{"compound": "monoclinic ZrO₂", "space_group": "P2₁/c, No. 14", "system": "nearest-neighbor Si_Zr–Ta_Zr pair, charge 0, spin 1/2, about C1 symmetry, nucleus: Zr with 7 O at 2.04 to 2.28 Å, 3.47 Å from the atom with the most spin", "method": "hybrid DFT (HSE06)", "remark": "not checked against measurements; this charge is never the stable one", "e²qQ/h (⁹¹Zr) [MHz]": -18.4, "η": 0.75}